Computed values

Sn7Si9 in R3m / LDA / formation energy from the elements: 0.1 eV per atom
monoclinic SnCdPbTe3 in Cm / PET-OMat-S (machine-learned potential) / formation energy from the elements: -0.3 eV per atom
B2NP in P-6m2 / PBE+D3(BJ) / formation energy from the elements: 0.2 eV per atom
AlNb2AsS4 in P-3m1 / PBEsol (remark: doubtful: it includes the strain energy of another functional's geometry) / formation energy from the elements: -0.8 eV per atom
orthorhombic SbB3P4 in Amm2 / LDA (remark: doubtful: it includes the strain energy of another functional's geometry) / formation energy from the elements: 0.7 eV per atom
rhombohedral Sn2Co3Ag3 in R3m, spin-polarized, FM / PBEsol (remark: doubtful: it includes the strain energy of another functional's geometry) / formation energy from the elements: 0.3 eV per atom
Cd2Zn2S3Te in Pmmm / SevenNet-l3i5 (machine-learned potential) / formation energy from the elements: -0.3 eV per atom
tetragonal CoTiSr2O6 in P4/mmm / PBEsol / formation energy from the elements: -2.5 eV per atom
monoclinic Si2GeSb4 in P2_1/m / MACE-MPA-0 (machine-learned potential) / formation energy from the elements: 0.4 eV per atom
trigonal ordered Cd0.875Zn0.125Se in P3m1 / PW91 (remark: doubtful: it includes the strain energy of another functional's geometry) / formation energy from the elements: -0.6 eV per atom
Al3B5N8 in Pmm2 / MACE-MPA-0 (machine-learned potential) (remark: doubtful: it includes the strain energy of another functional's geometry) / formation energy from the elements: -0.9 eV per atom
hexagonal Fe7Tm3C2 in P6_3/mmc / PBE / formation energy from the elements: -0.2 eV per atom